In2GaTe3 (Immm), (100) surface, 6.5 Å film | LDA | density of states within about 0.2 eV of the Fermi level: 0.503 states/eV per atom
orthorhombic dicobalt phosphide, (001) surface, film 13.1 angstroms in thickness | PBEsol | density of states within about 0.2 eV of the Fermi level: 1.195 states/eV per atom
NbMo₅ (No. 10) | r2SCAN | density of states within about 0.2 eV of the Fermi level: 0.479 states/eV per atom
Au₂CdHfSn₂ (No. 160), (112̄0) surface, film 9.2 angstroms in thickness | revPBE | density of states within about 0.2 eV of the Fermi level: 0.542 states/eV per atom
TiGeSi (No. 15), (001) surface, film 10.8 angstroms in thickness | PBEsol | density of states within about 0.2 eV of the Fermi level: 0.657 states/eV per atom
RuPt (No. 187), (112̄0) surface, film 8.2 angstroms in thickness | PBEsol | density of states within about 0.2 eV of the Fermi level: 1.420 states/eV per atom
PdNiSi₂ (No. 31), (010) surface, film 16.1 angstroms in thickness | PBEsol | density of states within about 0.2 eV of the Fermi level: 0.391 states/eV per atom
NiSi (nickel monosilicide), (001) film, ~8 Å thick | PW91 | density of states within about 0.2 eV of the Fermi level: 0.436 states/eV per atom
PbSnSe₂Te (No. 160), sheet, 1L | LDA | density of states within about 0.2 eV of the Fermi level: 0.461 states/eV per atom
trigonal BaSi2 (P-3m1), (11-20) surface, 8.1 Å film | LDA | density of states within about 0.2 eV of the Fermi level: 0.379 states/eV per atom
LiC6 (P6/mmm), (10-10) surface, 11.2 Å film | PBE | density of states within about 0.2 eV of the Fermi level: 0.275 states/eV per atom
LiAg₂Ga (No. 225), (110) surface, film 4.4 angstroms in thickness | PBEsol (remark: doubtful) | density of states within about 0.2 eV of the Fermi level: 0.363 states/eV per atom
RuVO₄ (No. 65), (010) surface, film 13.1 angstroms in thickness | LDA | density of states within about 0.2 eV of the Fermi level: 0.640 states/eV per atom
ZnSnAsSb (R3m) | PW91 (remark: doubtful) | density of states within about 0.2 eV of the Fermi level: 0.037 states/eV per atom
HfTaC₂ (No. 166) | PBEsol | density of states within about 0.2 eV of the Fermi level: 0.280 states/eV per atom | mean Fermi velocity: 7.472 10⁵ m/s
BaAu₂ (No. 191), (112̄0) surface, film 9.6 angstroms in thickness | LDA (remark: doubtful) | density of states within about 0.2 eV of the Fermi level: 0.288 states/eV per atom